{"compound": "In2SeS4", "space_group": "C2/m, #12", "method": "MS-PBEl", "remark": "doubtful: it includes the strain energy of another functional's geometry", "energy of mixing from In2Se5 and In2S5 in the C2/m structure [meV/atom]": -80.78}